{"formula": "hydrogen interstitial close to the amorphous Al2O3/amorphous Si3N4 interface", "case": "host a-Al2O3, depth from interface 2: 0.5 Å, bonded neighbors: 1 O at q = +1, 2 Al at q = -1, Fermi level: VBM of a-Si3N4, reservoir: H2 molecules", "xc": "r²SCAN", "remark": "one site in one model; its depth differs with its charge; not checked against measurements", "defect formation energy in charge state +1 [eV]": -0.16, "defect formation energy in charge state -1 [eV]": 2.08}
{"formula": "HfO2 (amorphous) on MoS2 (monolayer)", "case": "Hf atom (bonded to 7 O at 2.06 to 2.27 Å; 3.0 Å from the defect's centre; 2.9 Å into the amorphous HfO2 from the interface) at interstitial H (charge +1; 5.4 Å into the amorphous HfO2 from the interface) in a stack", "xc": "r2SCAN ΔSCF on HSE06+D3(BJ) geometries", "remark": "atoms' shifts narrowly missed their lab check; one small model of the interface; the frozen core made Hf's shifts 21% too large in test molecules", "Hf 4f CLS vs. mean BE inside defect-free a-HfO2 [eV]": 0.11}
{"formula": "H_i close to the Ge(001)–HfO2 boundary", "case": "0.2 Å into the Ge from interface 1, the upper (001) face of Ge against HfO2, bonded to 1 O at charge +1, bonded to 1 O at charge -1", "xc": "r²SCAN", "remark": "one site in one model; one charge is only metastable; includes a wider rearrangement of the stack; the H stays a proton, with its electrons on the stack's own atoms; the same calculation in HSE06 missed its lab check", "thermodynamic charge-state transition energy (+1/-1) from the top of the germanium valence band [eV]": 0.83}
{"formula": "4H-SiC (0001) bearing a single OH on each uppermost Si atom", "case": "ordered monolayer of the aminosilane C14H16F17NSi (O-H* + R-SiMe2(NMe2) → O-SiMe2R* + HNMe2, R = 1H,1H,2H,2H-perfluorodecyl), coverage 2.44 molecules nm⁻², 1 per surface cell", "xc": "optB88-vdW on rev-vdW-DF2 geometries", "remark": "not checked against measurements; on the hexagonally stacked one of this polytype's two terraces", "average reaction energy per adsorbate (uncoated surface and gas as reference, negative = favourable) [eV]": -1.31}
{"formula": "zinc-blende InP", "sg": "F-43m", "case": "Cr on In's site, in its lowest form at each charge", "xc": "DD-r2SCAN", "P_min (q = 0), lowest principal value of the elastic dipole tensor P_ij (P > 0 for expansion) [eV]": -7.1, "intermediate principal elastic dipole component, charge 0 (sign convention: positive = expansive) [eV]": -6.6, "P_1 in the 0 charge state (elastic dipole principal values ordered P_1 ≥ P_2 ≥ P_3, positive for dilatation of the crystal) [eV]": -1.3}
{"formula": "amorphous Ga-Zn mixed oxide with a molar Ga-to-Zn ratio of 5:1", "case": "O atom (of a hydroxyl; neighbours Ga at 2.03 Å (which has 4 O), Ga at 2.10 Å (5 O), Zn at 2.36 Å (5 O); H at 0.981 Å; 0.98 Å from the defect) at interstitial H (charge +1; as a hydroxyl; nearest metals Ga at 2.4 Å, Ga at 2.4 Å, Ga at 2.5 Å, Ga at 2.9 Å and Zn at 3.1 Å), spectral broadening 1 eV, measured ZnO peak used as the energy calibration standard", "xc": "r2SCAN with a full core hole", "remark": "such values missed their lab check; a learned potential made the glass", "onset energy of the oxygen K-edge NEXAFS spectrum at the 0.25 Mb level [eV]": 533.56, "O K-edge absorption centroid position in the 528–548 eV window [eV]": 539.28, "1st peak energy in O K-XANES (of 3 peaks) [eV]": 535.1, "E_peak (O K-edge XAS, 2nd of 3 peaks) [eV]": 536.9, "E_peak (O K-edge absorption, peak 3 of 3) [eV]": 538.7}
{"formula": "protonolysis reaction WO2(OH)Cl(g) + H2O(g) → WO2(OH)2(g) + HCl(g)", "xc": "ωB97X-D3(BJ)", "298 K reaction entropy at 1 bar [J/(mol K)]": -10.1, "change in zero-point energy on reaction [kJ/mol]": -7.4}
{"formula": "rhenium cluster (n = 5) on a bare AlN(10-10) substrate", "case": "lowest total energy among the structures sampled, no cluster-surface reaction", "xc": "rev-vdW-DF2", "remark": "the same calculation in r2SCAN+rVV10 missed its lab check; a larger cell may hold a lower, longer shape", "E_b/n relative to isolated adatoms (positive = attractive) [eV]": 2.57, "energy to remove one atom from the cluster as an isolated adatom [eV]": 3.17, "excess energy per atom relative to the bulk metal [eV]": 2.62, "per-atom atomization energy of the supported cluster, to free atoms and the bare surface [eV]": 5.47, "binding energy relative to separate adsorbed clusters of 3 and 2 atoms (positive if bound) [eV]": 3.11}
{"formula": "vacancy on the O sublattice at the 180° ferroelectric domain wall on (010) in polar orthorhombic (Pca2₁) HfO2", "case": "with the tetragonal pattern kept and the polar layers in register, at +1% biaxial strain across the polar axis, charge 0, defect at (0.25, 0.75, 0.25) of the non-polar parent's cell, 3-fold O site, one defect per 53 Å² of wall, wall moving with oxygen staying in its cation tetrahedron", "xc": "LDA on r2SCAN+rVV10 geometries", "remark": "not checked against measurements", "ΔE_barrier for the DW to pass the defect, overall, easier direction [eV]": 0.309, "E_a for domain-wall motion past the defect (overall, hard direction) [eV]": 0.311}
{"formula": "SiH2Cl2* → SiH2Cl* + Cl* step on NiSi2(111) with Si termination and 8.7 Cl per nm² preadsorbed", "case": "supercell area of 1.15 nm²", "xc": "harmonic transition-state theory on rev-vdW-DF2", "remark": "this method missed its lab check on clean surfaces' barriers; the surface itself rearranges; the layer rearranges into a higher form than its reference, and a lower one may exist; the barrier may be too high, as the path starts above the reactants' lowest state", "log10 of the backward rate constant in site⁻¹ s⁻¹ at 300 °C and unit coverages": 0.8}
{"formula": "GaN", "case": "gallium-site vacancy complexed with a scandium atom occupying a gallium lattice site (VGa–ScGa), charge -3, atom: Sc with 4 N at 1.93 to 2.18 Å, part of the defect", "xc": "r²SCAN", "ground-state q_Bader(Sc) [e]": 1.85}
{"formula": "reaction of NH2OH, via its O atom, with the SiO2 cluster model SiF3-OSiH3 that breaks the Si–O bond in aqueous solution", "case": "1 M etchant, 3 more waters treated explicitly, associative channel", "xc": "B3LYP-D4/C-PCM", "remark": "this method missed its lab check", "ΔG at 25 °C from the lower to the upper of the two points defining the ωB97M-V barrier [kJ/mol]": 41.4}
{"formula": "baddeleyite (ZrO2)", "case": "arsenic atom occupying an oxygen lattice site (AsO), at the O site with 4 Zr neighbors (average distance 2.21 Å), spin moment 0 μB in the +5 charge state and 1 μB in the +4 charge state, with the +5 charge state in a metastable structure", "xc": "r²SCAN", "remark": "it has rearranged away from the named sites; one charge is never the lowest (negative U); an unsure charge correction; the carrier changes its orbital on the way; such barriers missed their lab check, and real ones can be far lower", "Marcus barrier for conduction-band electron capture by the +5 charge state [eV]": 0.21}
{"formula": "reaction Ni(CH2CHCH2)Cp(g) + 2 Al(CH3)3(g) → NiAl(s) + 1/8 Al(CH3)2Cp(g) + 7/8 Al(CH2CHCH2)(CH3)2(g) + CpH(g) + 15/8 C2H4(g) + 7/4 H2(g)", "xc": "optB88-vdW//rev-vdW-DF2", "remark": "this method missed its lab check, putting depositions too far uphill", "electronic contribution to the reaction energy [eV]": 0.26, "ΔG at 200 °C with each gas at 1 bar [eV]": -1.28, "ΔG at 300 °C with each gas at 1 bar [eV]": -1.54, "ΔG at 400 °C with each gas at 1 bar [eV]": -1.80}
{"formula": "thermal ALD of Ni2Si on Ni-terminated δ-Ni2Si(100) (axes b < a < c) from Ni(iPr-amd)2, then SiH4", "case": "doses: 10 Pa for 2 s then 100 Pa for 10 s, with 5 s purges, iPr-amd: N,N'-diisopropylacetamidinate", "xc": "a mean-field microkinetic model on rev-vdW-DF2 (worse than guessing on published processes)", "remark": "this model missed its lab check; growth from the precursor alone may be false; the model has no sink for the precursor's carbon, so any that stays limits growth; saturation is unsure, as dense layers rebuild the surface; unlimited, CVD-like growth from an endless supply of gas, off the film's composition, with solid C favoured; the precursor alone deposits more if its residues can form a compound; not yet steady", "net Ni GPC at 200 °C [atoms/nm²]": 1.4, "net Si GPC at 200 °C [atoms/nm²]": 2.8}
{"formula": "MoN", "sg": "Pnma, orthorhombic", "case": "gallium at an interstitial site (Ga_{i})", "xc": "r²SCAN", "remark": "not checked against measurements; the perfect host can distort, which makes this less sure; it pushes an atom of N off its site", "Ga defect formation energy (reference: elemental bulk Ga) [eV]": 7.78}
{"formula": "diamond (C)", "case": "niobium substitutional (NbC), charge 0, spin 1/2, about D2d symmetry, nucleus: C with 4 C at 1.50 to 1.56 Å, 2.57 Å from the atom with the most spin, mean of 4 alike", "xc": "r2SCAN on HSE06 geometries", "atomic spin population (Voronoi partitioning) [electrons]": 0.005}
{"formula": "Al", "sg": "Fm-3m", "case": "Ag migration by the vacancy mechanism, on Al's site, paired with a vacancy of Al", "xc": "r²SCAN", "remark": "not checked against measurements", "barrier to long-range 3D migration [eV]": 0.76, "peak energy of the highest impurity–vacancy exchange step, measured from the most strongly bound impurity–vacancy pair [eV]": 0.56, "solute–vacancy binding energy (positive = attractive) [eV]": 0.10}
{"formula": "formation of Sn(CH2)(CH3)3 and H2 from Sn(CH3)4 and a free H atom via gas-phase abstraction", "xc": "transition-state theory with Eckart tunneling on CCSD(T)//ωB97X-D3(BJ)", "remark": "this method's rates of abstraction were about tenfold off measurements; its basis overbinds saddles with such heavy atoms, so the barrier is probably too low", "log₁₀[k_∞(100 °C)/(cm³ molec⁻¹ s⁻¹)]": -15.2, "log₁₀[k_∞(200 °C)/(cm³ molec⁻¹ s⁻¹)]": -14.2, "log₁₀[k_∞(300 °C)/(cm³ molec⁻¹ s⁻¹)]": -13.4, "log₁₀[k_∞(400 °C)/(cm³ molec⁻¹ s⁻¹)]": -12.9}
{"formula": "Cl interstitial in amorphous In-Ga-Zn-O (In:Ga:Zn = 1:4:1)", "case": "charge -1, as a chloride ion, with Cl bonded to Zn at 2.24 Å, Zn at 2.50 Å", "xc": "r²SCAN", "remark": "a learned potential made the glass", "highest defect-mode frequency in the harmonic, fixed-host approximation [cm-1]": 274, "Bader partial charge on that chlorine [e]": -0.64}
{"formula": "amorphous oxide with a metal composition of In:Ga:Zn = 4:1:1", "case": "In atom (neighbours O at 2.04, 2.06, 2.20, 2.25, 2.43 and 2.45 Å; nearest metal Zn at 2.94 Å; 5.48 Å from the defect) at an O vacancy with one H 4.0 Å away (charge 0; as H on metal; the missing O was bonded to 3 In and 1 Ga; the metals nearest to the vacant site are In at 1.8 Å, In at 1.9 Å, In at 2.5 Å, In at 3.3 Å and In at 3.4 Å)", "xc": "LAK on r2SCAN geometries", "remark": "not checked against measurements; a learned potential made the glass; it may ionize in a larger cell; the isotropic part lacks core polarization; this form is never the stable one in HSE06", "isotropic hyperfine parameter a for In-115 [MHz]": 44.4, "weakest principal hyperfine coupling to the indium-115 nucleus [MHz]": 42.6, "middle eigenvalue of the In-115 hyperfine matrix (ordered by magnitude) [MHz]": 42.9, "¹¹⁵In hyperfine interaction along the principal axis of strongest coupling [MHz]": 47.8}
{"formula": "C diffusion along the coherent interface of Ir(111) with Ru(0001)", "case": "matched at 1:1 surface cells, rotated by 0°, Ru strained by 0.5% and 0.5%", "xc": "RPBE", "remark": "the same calculation in r2SCAN missed its lab check; an idealized interface", "ΔE_seg (reference: most stable solute site in bulk Ir, negative = segregation favored) [eV]": -0.44}
{"formula": "Ge", "case": "sulfur substitutional complexed with a carbon substitutional (SGe–CGe), at the measured lattice, charge +1, spin 1/2, about C3v symmetry, nucleus: Ge with 4 Ge at 2.44 to 2.50 Å, 3.9 Å from the atom with the most spin, mean of 6 alike", "xc": "r2SCAN on HSE06 geometries", "remark": "the isotropic part lacks core polarization", "isotropic ⁷³Ge hyperfine constant [MHz]": -4.83, "⁷³Ge axial hyperfine parameter b (defined by A∥ = a + 2b) [MHz]": -0.49}
{"formula": "cubic Y2O3", "sg": "Ia-3", "case": "Fe on Y's site, charge +2, spin 3/2, on the Y site with 6 O at a mean 2.28 Å, about S6 symmetry, nucleus: Fe with 6 O at 1.94 Å, part of the defect and with the most spin", "xc": "r2SCAN on HSE06 geometries", "atomic spin population (Voronoi partitioning) [electrons]": 2.863}
{"formula": "hydroxylated anatase TiO2(001) slab with 4.7 terminally bound OH per nm² of surface", "case": "Br atom (no bond to the surface; accepting 2 H bonds from O) of reacted HBr (split into Br (with no bond to the surface) and H (on O)), areal coverage of 0.78 per square nanometer", "xc": "PBEsol ΔSCF on r2SCAN+rVV10 geometries", "remark": "not checked against measurements; the real surface's full reconstruction is left out; other products may be lower", "E_B(Br 3d5/2) − E_B(Br 3d5/2, Br bonded to H in HBr gas) [eV]": -4.44}
{"formula": "gaseous V(NtBu)F3⁻", "case": "doublet, anion of: (tert-butylimido)trifluorovanadium", "xc": "ωB97X-D3(BJ)", "zero-point energy [eV]": 3.599}
{"formula": "beta-Si3N4", "case": "germanium atom occupying a silicon lattice site complexed with a carbon atom occupying a silicon lattice site (GeSi–CSi), spin state with total moment 0 μB for defect charge -2 and 1 μB for defect charge -3, metastable form of the defect at charge -2", "xc": "DD-r2SCAN", "remark": "one charge is never the lowest (negative U); such values missed their lab check", "relaxation energy in charge state -2, from the equilibrium geometry of charge state -3 [eV]": 1.66}
{"formula": "Bi_B–V_N complex in free-standing monolayer h-BN", "xc": "rev-vdW-DF2", "remark": "such values missed their lab check", "transition level ε(+1/0) measured from the VBM [eV]": 1.03, "Fermi-level position of the +1/0 charge-state transition, with the vacuum level as zero [eV]": -4.94, "transition level ε(0/-1) measured from the VBM [eV]": 2.98, "Fermi-level position of the 0/-1 charge-state transition, with the vacuum level as zero [eV]": -2.99}
{"formula": "amorphous In-Zn mixed oxide with a molar In-to-Zn ratio of 2:1", "case": "O atom (neighbours Zn at 1.91 Å (which has 4 O), In at 2.08 Å (6 O), In at 2.12 Å (5 O)), quenched sample no. 1, free of defects, convolved with a 1 eV broadening function, energies calibrated on the observed peak of ZnO", "xc": "r2SCAN with half a core hole", "remark": "such values missed their lab check; a learned potential made the glass", "onset energy of the oxygen K-edge NEXAFS spectrum at the 0.25 Mb level [eV]": 531.30, "O K-edge absorption centroid position in the 528–548 eV window [eV]": 538.31, "1st peak energy in O K-XANES (of 3 peaks) [eV]": 534.2, "E_peak (O K-edge XAS, 2nd of 3 peaks) [eV]": 538.4, "E_peak (O K-edge absorption, peak 3 of 3) [eV]": 543.3}
{"formula": "pristine palladium (111) substrate", "case": "C atom (bonded to 2 O and C) of intact adsorbed acetic acid, areal coverage of 0.95 per square nanometer", "xc": "PBEsol ΔSCF on r2SCAN+rVV10 geometries", "remark": "not checked against measurements", "E_B(C 1s) + Φ(adsorbate-free surface) − E_B(C 1s, C bonded to 2 O and C in AcOH gas) [eV]": -2.17}
{"formula": "OH-terminated amorphous InGaZnO4 (6.9 OH nm⁻²)", "case": "N atom (bonded to 2 C and Hf; N-C 1.45 Å, N-Hf 2.01 Å; one of 2 alike) of intact adsorbed Hf(NEtMe)4, areal coverage of 0.43 per square nanometer", "xc": "PBEsol ΔSCF on r2SCAN+rVV10 geometries", "remark": "not checked against measurements; one small patch, and a learned potential made the glass; the surface is metastable, as it has a lower form; at best metastable, as a reacted form is lower", "N 1s CLS (reference: N bound to 2 C and 1 Hf in gas-phase TEMAHf) [eV]": -0.27}
{"formula": "C diffusion along the coincidence interface of Mo(001) with TiN(001)", "case": "domain-matched at 8:9 surface unit cells, 45° twist, TiN carrying strains of -0.7% and -0.7%", "xc": "PBEsol", "remark": "the same calculation in r2SCAN missed its lab check; an idealized interface", "activation enthalpy of diffusion in the [010] direction, including any defect formation enthalpy [eV]": 2.20, "activation enthalpy of diffusion in the [-100] direction, including any defect formation enthalpy [eV]": 2.20, "minimum activation energy over directions, referenced to bulk diffusion [eV]": 0.87, "activation energy in the easiest direction minus the bulk value, plus the segregation energy [eV]": -1.42}